First-principles data

Task: estimate the MACE-MPA-0+D3(BJ) (machine-learned potential) result for monoclinic BiYO4 (C2/c, monoclinic) (remark: without LO-TO splitting).
Answer: highest zone-center phonon 566 cm⁻¹

Q: What does r2SCAN meta-GGA give for monoclinic Y2Fe2CSn2 (C2/m, monoclinic) (remark: without LO-TO splitting)?
A: The highest zone-center phonon is 910 cm⁻¹.

Q: What does PET-MAD-S 1.6 (machine-learned potential) give for hexagonal Ti6ZrSb6 (P6/mmm, hexagonal) (remark: without LO-TO splitting)?
A: The highest zone-center phonon is 271 cm⁻¹.

Task: estimate the DFT (PBEsol) result for tetragonal Ir5TiSc4 (P4/mmm, tetragonal) (remark: without LO-TO splitting).
Answer: highest zone-center phonon 338 cm⁻¹

Task: estimate the PET-OMat-S (machine-learned potential) result for monoclinic MnAsSe (P21/c, monoclinic) (remark: without LO-TO splitting).
Answer: highest zone-center phonon 327 cm⁻¹

Task: estimate the SevenNet-0 (machine-learned potential) result for trigonal Ga2Zn2MgBa (P-3m1, trigonal) (remark: without LO-TO splitting).
Answer: highest zone-center phonon 148 cm⁻¹

Q: What does PET-OMat-S (machine-learned potential) give for cubic Al2CuNi (Fm-3m, cubic) (remark: without LO-TO splitting)?
A: The highest zone-center phonon is 303 cm⁻¹.

Q: What does DFT (PBEsol) give for tetragonal AlIn2Zr3 (P4/mmm, tetragonal) (remark: without LO-TO splitting)?
A: The highest zone-center phonon is 300 cm⁻¹.

Task: estimate the MACE-MPA-0 (machine-learned potential) result for rhombohedral Ti2Se3 (R-3c, rhombohedral) (remark: without LO-TO splitting).
Answer: highest zone-center phonon 201 cm⁻¹

Task: estimate the MACE-MPA-0 (machine-learned potential) result for monoclinic Ag8Y3 (C2/m, monoclinic) (remark: without LO-TO splitting).
Answer: highest zone-center phonon 154 cm⁻¹

Task: estimate the SevenNet-0 (machine-learned potential) result for orthorhombic Rh6Mg5Si (Cmmm, orthorhombic) (remark: without LO-TO splitting).
Answer: highest zone-center phonon 347 cm⁻¹

Q: What does EAM (force field) give for trigonal Al3AgTi2 (P3m1, trigonal) (remark: without LO-TO splitting)?
A: The highest zone-center phonon is 285 cm⁻¹.

Q: What does PET-OMat-S (machine-learned potential) give for Ba3Ag4Sn2 (C2/m) (remark: without LO-TO splitting)?
A: The highest zone-center phonon is 151 cm⁻¹.

Task: estimate the DFT (PBEsol) result for monoclinic Ga2Zn2Mn3 (C2/m, monoclinic) (remark: without LO-TO splitting).
Answer: highest zone-center phonon 257 cm⁻¹

Q: What does DFT (PBEsol) give for CaY2Cu (P4/mmm) (remark: without LO-TO splitting)?
A: The highest zone-center phonon is 144 cm⁻¹.

Q: What does DFT (PBEsol) give for tetragonal Zr4ScN4 (I4/m, tetragonal) (remark: without LO-TO splitting)?
A: The highest zone-center phonon is 545 cm⁻¹.

Q: What does DFT (PBEsol) give for tetragonal MgCa4 (I4/m, tetragonal) (remark: without LO-TO splitting)?
A: The highest zone-center phonon is 183 cm⁻¹.

Task: estimate the DFT (PBEsol) result for monoclinic AuAsO3 (C2/m, monoclinic) (remark: without LO-TO splitting).
Answer: highest zone-center phonon 714 cm⁻¹

Q: What does DFT (PBEsol) give for triclinic SnRbTe2S (P-1, triclinic) (remark: without LO-TO splitting)?
A: The highest zone-center phonon is 330 cm⁻¹.

Q: What does PET-OMat-S (machine-learned potential) give for tetragonal ZnNiPtHf (I-4m2, tetragonal) (remark: without LO-TO splitting)?
A: The highest zone-center phonon is 190 cm⁻¹.

Q: What does SevenNet-0 (machine-learned potential) give for monoclinic Al8Mo2Nb (C2/m, monoclinic) (remark: without LO-TO splitting)?
A: The highest zone-center phonon is 289 cm⁻¹.

Task: estimate the DFT (PBEsol) result for monoclinic PbY2Te4 (C2/m, monoclinic) (remark: without LO-TO splitting).
Answer: highest zone-center phonon 179 cm⁻¹

Task: estimate the DFT (PBEsol) result for tetragonal ordered Mg0.2Cd0.4Hg0.4S (I-4m2, tetragonal) (remark: without LO-TO splitting).
Answer: highest zone-center phonon 346 cm⁻¹

Task: estimate the DFT (PBEsol) result for cubic GaPdBa (P213, cubic) (remark: without LO-TO splitting).
Answer: highest zone-center phonon 218 cm⁻¹